Crystal & Symmetry & Case & Functional & Ionization energy [eV] \\
\hline
platinum monosulfide (PtS) & - & thin (101)-oriented layer, approximately 9 Å thick & optB88-vdW & 5.65 \\
Ga2PAs & C2/m & (100) surface, 13.1 Å film & HSE06@PBE & 4.81 \\
(11$\bar{2}$0)-oriented Al$_2$CS surface & R3m & 3.5-Å-thick slab & DFT-PBE & 4.89 \\
Si$_2$Ge$_2$H & - & 2D slab, outermost H replaced by Br & DFT (LDA) & 5.69 \\